Computed values

Calculations on the reaction SiCl3CH3(g) → SiCl2CH3* + Cl* (dissociative adsorption; SiCl2CH3 goes to the C atom and Cl to the Si atom) at an atom of a step's edge and a top atom bonded to it (bare Si and bare C) on otherwise H-terminated 4H-SiC(000-1) with bilayer steps (2.62 nm² slab cell) with RPBE//r2SCAN+rVV10 (remark: r2SCAN+rVV10 missed its lab check on barriers) yield an energy barrier measured from the adsorbed state of 0.46 eV, a transition-state energy relative to the separated reactants of 0.62 eV, a ΔE‡_rev of 2.41 eV and a ΔE‡_overall, largest rise from any state to a subsequent one of 0.62 eV.
With ωB97M-V//r2SCAN+rVV10, we obtain for the reaction O-H* + Ru(tmm)(CO)3 → O-Ru(CO)3(tmm·H)* (Ru(tmm)(CO)3 = tricarbonyl(trimethylenemethane)ruthenium) on methylated amorphous SiO₂ with 2.8 Si-CH₃/nm² and 1.4 OH/nm² (model of SiOCH) (lateral cell area: 1.45 nm²) (remark: r2SCAN+rVV10 missed its lab check on barriers; one patch of a glass that a learned potential made; the saddle may be that of another motion; the slab may have a lower form) a reaction barrier from the adsorbed state of 1.27 eV and a transition-state energy relative to the separated reactants of 0.63 eV.
With r2SCAN+rVV10, we obtain for the reaction SiHCl* → Si* + HCl(g) (elimination from an adsorbed fragment; the group's Cl leaves with one of its own H atoms) bridging neighbouring atoms of two dimers in one row (Ge and Ge) on otherwise hydrogen-covered silicon (001)-(2×1) surface with a germanium top layer (2.36 nm² slab cell) (remark: not checked against measurements) an energy barrier of 2.82 eV and an Ea,rev (from adsorbed products) of 0.95 eV.
Calculations on the reaction [C2H3O2]* + Hf(OtBu)4 → OtBu* + [C2H3O2]Hf(OtBu)3 (Hf(OtBu)4 = tetrakis(tert-butoxo)hafnium) at a full inhibitor layer of acetic acid (bound by AcOH + NH2* → C2H3O2* + NH3; 4.3 per nm²), less one molecule per cell, on a-Si₃N₄ with 4.3 NH₂/nm² and 4.3 NH/nm² (lateral cell area: 1.16 nm²) with r2SCAN+rVV10 (remark: not checked against measurements; an unconfirmed saddle; crowded by its periodic images; its edge-sharing tetrahedra may be unusually reactive; one patch of a glass that a learned potential made; the slab has a lower form) yield a reaction barrier from the adsorbed state of 3.22 eV.
With optB88-vdW//r2SCAN+rVV10, we obtain for the reaction HfCl4 → HfCl4 (which only trades Cl with the surface, and is left with no bond to it) on Si(100)-(2×1) with two Cl per dimer, one on each dimer atom (lateral cell area: 1.18 nm²) (remark: r2SCAN+rVV10 missed its lab check on barriers) a reaction barrier from the adsorbed state of 0.81 eV and a transition-state energy relative to the separated reactants of 0.37 eV.
Calculations on the reaction O-H* + Ti(OiPr)4 → O-Ti(OiPr)3* + iPrOH (first ligand exchange) on hydroxyl-terminated α-Al₂O₃(0001), 15.3 bridging OH per nm² (1.37 nm² slab cell) with ωB97M-V//r2SCAN+rVV10 (remark: r2SCAN+rVV10 missed its lab check on barriers) yield an energy barrier measured from the adsorbed state of 1.05 eV, a transition-state energy relative to the separated reactants of -0.68 eV, an Ea,rev (from adsorbed products) of 1.17 eV and an overall activation energy, largest rise from any state to a later one, with desorption included of 1.05 eV.
Calculations on the reaction O-H* + SiMe3(NMe2) → O-SiMe3* + HNMe2 (first ligand exchange) on hydroxylated monoclinic HfO2(-111), with 2.3 terminal OH, 2.3 bridging OH and 2.3 H2O per nm² (periodic cell with a 1.31 nm² cross section) with HSE06-D3(BJ)//r2SCAN+rVV10 (remark: r2SCAN+rVV10 missed its lab check on barriers; a higher saddle may lie on the way; a lower path may exist) yield a reaction barrier with respect to the adsorbed initial state of 0.64 eV and a transition-state energy relative to the separated reactants of -0.29 eV.
Calculations on the reaction toluidine → C7H8N* + H* (by C-H scission; toluidine = p-toluidine) on bare Mo(110) (1.12 nm² cell) with rev-vdW-DF2//r2SCAN+rVV10 (remark: r2SCAN+rVV10 missed its lab check on barriers) yield a reaction barrier from the adsorbed state of 0.51 eV and a transition-state energy relative to the separated reactants of -2.73 eV.